DFT results

## InGaZnO4, recoiling O atom, layered, Ga/Zn-ordered structure, axes b < a < c, bonded to 2 Ga and 2 Zn, 182-atom cell at 0 K, kicked along [0.08 1 0.03], 40° from pointing at a bonded neighbour, on a line that passes 0.6 Å from the O atom 3.2 Å ahead, one trajectory after a recoil of 17.2 eV
r²SCAN molecular dynamics results
remark: may be off, as a trajectory didn't conserve energy well
time of maximum potential energy: 104.4 fs
PKA displacement at the potential energy maximum: 2.39 Å
d<sub>min</sub>(Ga–Ga) reached in the cell: 2.82 Å
closest approach between any gallium atom and any indium atom in the cell: 3.20 Å
closest approach between any gallium atom and any oxygen atom in the cell: 1.45 Å
closest approach between any gallium atom and any zinc atom in the cell: 2.34 Å

## HfO2, recoiling O atom, monoclinic baddeleyite structure, axes a < b < c, β = 99°, bonded to 4 Hf, 192-atom cell at 0 K, kicked along [-0.2 -0.29 -1], 33° from pointing at a bonded neighbour, on a line that passes 0.9 Å from the O atom 2.5 Å ahead, one trajectory after a recoil of 42.8 eV
r²SCAN molecular dynamics results
time of maximum potential energy: 85.9 fs
PKA displacement at the potential energy maximum: 4.03 Å
d<sub>min</sub>(Hf–Hf) reached in the cell: 3.00 Å
closest approach between any hafnium atom and any oxygen atom in the cell: 1.41 Å
d<sub>min</sub>(O–O) reached in the cell: 1.08 Å